DFT results

According to r²SCAN, COY2 (#15) has an interband ε2 (3 eV) of 5.2 and an interband ε2 (5 eV) of 5.0.
According to r²SCAN, Ru3SnTi2 (#123) has an interband ε2 (3 eV) of 30 and an interband ε2 (5 eV) of 14.
At the r²SCAN level, Al6Au3Co (#156) shows an interband ε2 (3 eV) of 20 and an interband ε2 (5 eV) of 7.8.
According to r²SCAN, CaIrSb (#62) has an interband ε2 (0.5 eV) of 61, an interband ε2 (0.75 eV) of 37, an interband ε2 (1 eV) of 26, an interband ε2 (1.25 eV) of 18, an interband ε2 (1.5 eV) of 14 and an interband ε2 (2 eV) of 8.8.
At the r²SCAN level, CaGaIn3 (#12) shows an interband ε2 (3 eV) of 12 and an interband ε2 (5 eV) of 2.8.
At the r²SCAN level, Mg4NiSn (#71) shows an interband ε2 (0.5 eV) of 49, an interband ε2 (0.75 eV) of 34, an interband ε2 (1 eV) of 30, an interband ε2 (1.25 eV) of 54, an interband ε2 (1.5 eV) of 53 and an interband ε2 (2 eV) of 33.
According to r²SCAN, AgBa2NNi (#123) has an interband ε2 (0.5 eV) of 30, an interband ε2 (0.75 eV) of 19, an interband ε2 (1 eV) of 16, an interband ε2 (1.25 eV) of 15, an interband ε2 (1.5 eV) of 7.7 and an interband ε2 (2 eV) of 9.0.
At the r²SCAN level, As2BaPdRh (#119) shows an interband ε2 (3 eV) of 7.0 and an interband ε2 (5 eV) of 6.9.
According to r²SCAN, CuNNiSr2 (#123) has an interband ε2 (0.5 eV) of 28, an interband ε2 (0.75 eV) of 16, an interband ε2 (1 eV) of 13, an interband ε2 (1.25 eV) of 10, an interband ε2 (1.5 eV) of 11 and an interband ε2 (2 eV) of 10.
According to r²SCAN, Hf2N6TiZr3 (#12) has an interband ε2 (0.5 eV) of 75, an interband ε2 (0.75 eV) of 19, an interband ε2 (1 eV) of 8.5, an interband ε2 (1.25 eV) of 5.0, an interband ε2 (1.5 eV) of 3.5 and an interband ε2 (2 eV) of 2.3.
At the r²SCAN level, Bi3CZr5 (#193) shows an interband ε2 (3 eV) of 13 and an interband ε2 (5 eV) of 12.
At the r²SCAN level, Cu2Ga3La (#191) shows an interband ε2 (0.5 eV) of 23, an interband ε2 (0.75 eV) of 20, an interband ε2 (1 eV) of 29, an interband ε2 (1.25 eV) of 35, an interband ε2 (1.5 eV) of 39 and an interband ε2 (2 eV) of 23.
At the r²SCAN level, C3Mn2U2 (#12) shows an interband ε2 (0.5 eV) of 67, an interband ε2 (0.75 eV) of 64, an interband ε2 (1 eV) of 50, an interband ε2 (1.25 eV) of 42, an interband ε2 (1.5 eV) of 34 and an interband ε2 (2 eV) of 24.
According to r2SCAN+rVV10, BaSi2Sr2Zn2 (#166) has an interband ε2 (0.5 eV) of 21, an interband ε2 (0.75 eV) of 14, an interband ε2 (1 eV) of 12, an interband ε2 (1.25 eV) of 12, an interband ε2 (1.5 eV) of 13 and an interband ε2 (2 eV) of 13.
According to r²SCAN, N6W5 (#193) has an interband ε2 (0.5 eV) of 22, an interband ε2 (0.75 eV) of 14, an interband ε2 (1 eV) of 14, an interband ε2 (1.25 eV) of 17, an interband ε2 (1.5 eV) of 19 and an interband ε2 (2 eV) of 18.
According to r²SCAN, CuInMgPt (#216) has an interband ε2 (0.5 eV) of 36, an interband ε2 (0.75 eV) of 35, an interband ε2 (1 eV) of 12, an interband ε2 (1.25 eV) of 5.5, an interband ε2 (1.5 eV) of 4.2 and an interband ε2 (2 eV) of 4.9.